We ran r2SCAN+rVV10 on a polar tetragonal (P4mm) PbTiO3(001) slab between the (001) faces of two short-circuited iridium electrodes (16-cation-plane film, TiO2-terminated at the bottom and PbO-terminated at the top, Ir (fcc) strained to the film in-plane lattice, sharp interfaces, single domain, polarization down, away from the top electrode) (remark: not checked against measurements; carriers spilled into the film in r2SCAN+rVV10, so barriers and fields reflect a pinned band edge, not the interface) and found that its out-of-plane electric field in the film (negative when opposite to the polarization) is -4.0 MV/cm.
We ran PBEsol ΔSCF on r2SCAN+rVV10 geometries on a surface Hf atom (bonded to 6 O, and to Cl of the adsorbate; 3.2 Å below the adsorbate-free surface's top heavy atom; one of 2 alike) beside reacted WCl6 (split into Cl5W (on Hf and O) and Cl (on Hf)) on amorphous HfO2 with a surface OH density of 6.7 nm⁻² (θ = 0.84 nm⁻²) (remark: its lab check passed, but had no case like this; one small patch, and a learned potential made the glass; its calibration, in a metal, may not carry over; other products may be lower; less sure for a transition metal in a compound) and found that its EB(Hf 4f7/2) (adsorbate-free surface E_vac = 0, calibrated to one experimental line) is 20.81 eV.
When anatase TiO2 (I41/amd) containing 4.6×10²⁰ cm⁻³ substitutional H on O sites (0.781% site fraction) (neutral dopants arranged periodically, fixed undoped r2SCAN cell, without spin-orbit interaction) is calculated with LAK on r2SCAN geometries (remark: not checked against measurements), the εF − εc for rigid undoped-host bands at matched electron concentration is 0.206 eV and the electronic density of states at EF from the undoped band structure, rigidly filled with the same number of conduction electrons is 3.7e+21 per eV per cm³.
When substitutional fluorine on the oxygen site in A-type La2O3 (on O bonded to 6 La at 2.73 Å on average, magnetization 0 μB per cell at charge +1 and 1 μB per cell at charge 0) is calculated with DFT-r2SCAN (remark: the host also self-traps holes; such values missed their lab check), the full width at half maximum of the emission band at 0 K for hole capture at charge 0 is 0.47 eV.